Simulation summary

beta-silicon nitride (space group P6_3/m, hexagonal), Au_i, charge 0, spin 1/2, about C3h symmetry, nucleus: Si with 4 N at 1.73 to 1.77 Å, 2.7 Å from the atom with the most spin, mean of 3 alike by HSE06 (remark: the isotropic part lacks core polarization) → smallest-magnitude principal value of the ²⁹Si hyperfine tensor 2.13 MHz, intermediate-magnitude principal value of the ²⁹Si hyperfine tensor 3.92 MHz, ²⁹Si A-tensor eigenvalue of greatest magnitude 4.15 MHz
Si2N2O (space group Cmc21), P on Si's site, charge -2, spin 1/2, about C1 symmetry, nucleus: Si with 1 O at 1.62 Å and 3 N at 1.71 to 1.72 Å, 2.73 Å from the atom with the most spin by HSE06 (remark: this charge is never the stable one; the isotropic part lacks core polarization) → smallest-magnitude principal value of the ²⁹Si hyperfine tensor -21.5 MHz, intermediate-magnitude principal value of the ²⁹Si hyperfine tensor -21.9 MHz, ²⁹Si A-tensor eigenvalue of greatest magnitude -26.9 MHz
diamond cubic silicon (space group Fd-3m, cubic), F_i–C_i center, charge 0, spin 1/2, about Cs symmetry, nucleus: Si with 1 F at 1.66 Å, 1 C at 1.79 Å and 2 Si at 2.31 Å, 1.79 Å from the atom with the most spin by HSE06 (remark: sensitive to the k-mesh; the isotropic part lacks core polarization) → smallest-magnitude principal value of the ²⁹Si hyperfine tensor 40.6 MHz, intermediate-magnitude principal value of the ²⁹Si hyperfine tensor 41.5 MHz, ²⁹Si A-tensor eigenvalue of greatest magnitude 42.3 MHz
alpha-quartz SiO2 (space group P3221), C on Si's site, charge +1, spin 1/2, about C1 symmetry, nucleus: Si with 4 O at 1.61 to 1.62 Å, 4.15 Å from the atom with the most spin by HSE06 (remark: the isotropic part lacks core polarization) → smallest-magnitude principal value of the ²⁹Si hyperfine tensor -0.45 MHz, intermediate-magnitude principal value of the ²⁹Si hyperfine tensor -0.46 MHz, ²⁹Si A-tensor eigenvalue of greatest magnitude -1.50 MHz
4H-SiC (space group P63mc), F on C's site next to interstitial N, 4H polytype, charge +1, spin 1/2, on the hexagonal site of C, about Cs symmetry, nucleus: Si with 1 N at 1.78 Å and 3 C at 1.86 to 1.87 Å, 1.78 Å from the atom with the most spin by HSE06 (remark: a lower, rearranged state exists; the isotropic part lacks core polarization) → smallest-magnitude principal value of the ²⁹Si hyperfine tensor 21.9 MHz, intermediate-magnitude principal value of the ²⁹Si hyperfine tensor 22.0 MHz, ²⁹Si A-tensor eigenvalue of greatest magnitude 22.7 MHz